{"compound": "Ti(NH2)I2(ads) → TiI2(ads) + NH2(ads) on mixed-terminated (N/Ti) TiN(100)", "method": "harmonic transition-state theory on optB88-vdW//rev-vdW-DF2", "remark": "the same calculation in rev-vdW-DF2 missed its lab check on barriers", "log10 k_fwd (s⁻¹) at 200 °C": -1.8, "log10 k_fwd (s⁻¹) at 300 °C": 0.7, "log10 k_fwd (s⁻¹) at 400 °C": 2.5, "log10 k_b (s⁻¹ per site, unit coverages) at 300 °C": 10.6}
{"compound": "gaseous TiCl4(NH3)", "system": "name: amminetetrachlorotitanium", "method": "ωB97M-V without VV10//ωB97X-D3(BJ)", "permanent dipole moment (PDM) [D]": 4.97}
{"compound": "a layer of atomic O on the Si-terminated NbSi2(10-12) surface", "system": "4.9 O atoms/nm²", "method": "rev-vdW-DF2", "remark": "this method missed its lab check on pure metals", "mean adsorption energy per O atom (O taken from gaseous H2O minus H2, negative if exothermic) [eV]": -1.44}
{"compound": "bare Ru(0001)", "system": "reaction HfCp2Cl2 → C10H9Cl2Hf* + H* (by C-H scission; HfCp2Cl2 = dichlorobis(cyclopentadienyl)hafnium) at a full inhibitor layer of bis(dimethylamino)dimethylsilane (bound by SiMe2(NMe2)2 → SiC6H17N2* + ½ H2; 1.9 per nm²), 1.57 nm² cell, gas at 10 Pa", "method": "transition-state theory on optB88-vdW//r²SCAN+rVV10", "remark": "not checked against measurements; an unconfirmed saddle; the inhibitors move aside, over an unknown barrier; with estimated vibrations", "E_a(from adsorbed state, 250 °C) in the Arrhenius rate law [eV]": 1.54, "log10 of the forward rate constant from the adsorbed state (s⁻¹) at 250 °C": -2.6, "log10(k_rev/s⁻¹) at 250 °C": 5.4, "log10 of the reactive sticking coefficient at 250 °C": -13.6}
{"compound": "tetragonal (P4mm) PbTiO3(001) sandwiched between RuO2-terminated SrRuO3(001) electrodes under short-circuit conditions", "system": "25 cation planes thick, ending in PbO, cubic perovskite SrRuO3 strained to fit the film, abrupt single-domain model, planes counted from the interface that the polarization points away from", "method": "r²SCAN+rVV10", "remark": "not checked against measurements", "local density of states at the Fermi energy in cation plane 25 [per eV per cation]": 0.12}
{"compound": "methyl-terminated amorphous SiO2 (model SiOCH, 2.8 Si-CH3 nm⁻² and 1.4 OH nm⁻²) with MoOCl4 chemisorbed via O-H* + MoOCl4 → O-MoOCl3* + HCl", "system": "reaction MoOCl3* + H2 → MoHOCl2* + HCl, 1.45 nm² periodic slab, gas held at 10 Pa", "method": "transition-state theory on rev-vdW-DF2//r²SCAN+rVV10", "remark": "not checked against measurements; one patch of a glass that a learned potential made; the reference surface relaxed to a lower form; the slab may have a lower form", "lg(r_net / s⁻¹) per site, competing pathways excluded, T = 150 °C": -11.3, "lg(r_net / s⁻¹) per site, competing pathways excluded, T = 250 °C": -8.7, "lg(r_net / s⁻¹) per site, competing pathways excluded, T = 350 °C": -6.9, "lg(r_net / s⁻¹) per site, competing pathways excluded, T = 450 °C": -5.6}
{"compound": "reaction IrOBr2(g) + e⁻ → IrBr2⁻(g) + O(g)", "method": "r²SCAN-D4//ωB97X-D3(BJ)", "remark": "not checked against measurements; includes a large, rough spin-orbit shift", "thermodynamic threshold energy at 0 K [eV]": 1.73}
{"compound": "Cl⁻ production by DEA to gas-phase GeH2Cl with GeH2 as the neutral fragment", "method": "PBE0-D3(BJ)//ωB97X-D3(BJ)", "remark": "not checked against measurements", "thermodynamic threshold energy at 0 K [eV]": -0.38}
{"compound": "180° domain wall on the (010) plane of Pca2_1 Hf0.250Zr0.750O2", "system": "inverted tetragonal order, polar layers lined up across the wall, wall region of Pbca type, single disorder realization, 168 sites", "method": "PBEsol on r²SCAN+rVV10 geometries", "remark": "not checked against measurements", "domain-wall energy [mJ/m²]": -17, "mean barrier for the wall to move one step, held flat (with oxygen crossing the cation plane) [mJ/m²]": 220}
{"compound": "amorphous InGaZnO4 bearing 6.9 OH groups per square nanometer", "system": "surface O atom (bonded to H and Ga, and to Hf of the adsorbate; 0.8 Å above the adsorbate-free surface's top heavy atom) beside the adsorbed product of the step O-H* + HfCl4 → O-HfCl3* + HCl, 0.86 nm⁻² coverage", "method": "r²SCAN ΔSCF on r²SCAN+rVV10 geometries", "remark": "its lab check passed, but had no case like this; one small patch, and a learned potential made the glass; the surface is metastable, as it has a lower form; the product may have lower forms", "oxygen 1s ionisation energy referred to the adsorbate-free surface's vacuum level after calibration against a single measured line [eV]": 537.84, "O 1s binding energy shift relative to the substrate peak [eV]": 3.29, "O 1s XPS shift due to initial-state effects, measured from the substrate's own peak [eV]": 1.85, "ΔBE_final(O 1s) vs. substrate peak [eV]": 1.44}
{"compound": "monoclinic (P21/c) HfO2 with Al on 12.5% of the cation sites and Ta on 12.5% of the cation sites", "system": "stress-free, one quasi-random Hf24Al4Ta4O64 cell", "method": "r²SCAN+rVV10", "remark": "not checked against measurements", "pseudocubic lattice parameter, shortest axis [angstrom]": 5.037, "pseudocubic lattice parameter b_pc, with a_pc ≤ b_pc ≤ c_pc [angstrom]": 5.065, "largest of the three pseudocubic cell lengths [angstrom]": 5.270}
{"compound": "(110) face of NiAl in the CsCl structure beneath a thin ruthenium layer quenched from the melt", "system": "34×10¹⁴ atoms/cm² in the layer, 2-sample average, 93 Å² lateral cell", "method": "PBEsol + Boltzmann transport", "remark": "the same calculation in r2SCAN missed its lab check on pure metals; a learned potential made the layer; so thin a layer can crystallize, which makes the result depend on the cell; the samples are probably one ordered structure", "surface diffuseness 1 − p (0 = fully specular)": 0.512, "Δρ·d per surface, thick-film limit, averaged over current directions [μΩ cm nm]": 7.05, "resistivity increase due to surface scattering times film thickness, per surface, for thick films carrying current along [001] [μΩ cm nm]": 4.52, "resistivity increase due to surface scattering times film thickness, per surface, for thick films carrying current along [1-10] [μΩ cm nm]": 9.61}
{"compound": "the aqueous cleavage of the Ge-Si bond of GeH(SiH3)F-SiH3 (a cluster model of SiGe) by HF2⁻", "system": "3 further explicit waters, etchant at 1 mol/L, associative path", "method": "PBE0-D3(BJ)/SMD//B3LYP-D4", "remark": "this method missed its lab check; rough, as its top isn't a saddle; ωB97M-V's barriers for Ge and SiGe are far above those from measured etch rates", "activation free energy at 25 °C (largest rise from the reactants or any earlier minimum) [kJ/mol]": 150.8, "decadic logarithm of the Eyring–Polanyi rate per bond in s⁻¹ at 25 °C with etchant at 1 mol dm⁻³": -13.6}
{"compound": "random zinc-blende GaAs0.25P0.75 alloy", "method": "r2SCAN meta-GGA", "lattice constant a [angstrom]": 5.506, "⟨d(As-Ga)⟩ [angstrom]": 2.434, "⟨d(Ga-P)⟩ [angstrom]": 2.368}
{"compound": "Nb3Al", "space_group": "Pm-3n", "system": "interstitial N", "method": "RPBE + defect scattering theory", "remark": "not checked against measurements; the lattice has imaginary phonons in one or more functionals; may not be converged with the cell's size; may depend on the cell's size", "Δρ_0/c in the dilute limit [μΩ cm per at.%]": 53.8}
{"compound": "H at an interstitial site in amorphous In-Zn oxide (In:Zn = 1:5 at. ratio)", "system": "charge -1, with H bonded to Zn at 1.63 Å, In at 1.88 Å, Zn at 2.19 Å, and 2.56 Å from the nearest O", "method": "r2SCAN meta-GGA", "remark": "a learned potential made the glass; this method's wavenumbers just missed their lab check", "ω_max of H (harmonic) [cm⁻¹]": 1750, "Bader charge on H [e]": -0.45}